Calculated properties

compound & space group & case & functional & work function [eV] \\
\hline
CoAl3 & Pnma & (110) surface, no spin & r²SCAN & 4.27 \\
orthorhombic Sc₃Ti₃N₅ & Pmmm, #47 & (103) surface plane & r²SCAN & 2.81 \\
tetragonal YPt₅Al & P4/mmm, #123 & (111) surface plane & r²SCAN & 4.47 \\
hexagonal Pt₃In₂ & P6₃/mmc, #194 & (10-13) surface plane & r²SCAN & 4.76 \\